Computed values

At the PBEsol level, orthorhombic BaCaMgTe$_{3}$ [Cmcm] (biaxially strained by +1.5% in the (100) plane) shows a ΔE vs. the undeformed cell of 2.006 meV/atom and an avg. in-plane stress (+ = tension) of 0.632 GPa.

According to HSE06, orthorhombic ScAgGa [Amm2] has a calculated VBM–CBM gap of 0.0 eV.